First-principles data

At the rVV10 level, Bi2Te3-type In2Te3 (R-3m) (+4.5% uniaxial strain along [11-20], other dimensions held) (remark: without LO-TO splitting) shows an ω_max(Γ) of 127 cm^-1.
At the rVV10 level, ZrTiTe4 (P2/m) (at 1.5 GPa) (remark: without LO-TO splitting) shows an ω_max(Γ) of 239 cm^-1.
At the PET-OMAD-S (machine-learned potential) level, TiAg2Sb (P4/mmm, tetragonal) (remark: without LO-TO splitting) shows an ω_max(Γ) of 238 cm^-1.
According to MACE-MPA-0 (machine-learned potential), Zn2PtO4 (Cmmm, orthorhombic) (remark: without LO-TO splitting) has an ω_max(Γ) of 554 cm^-1.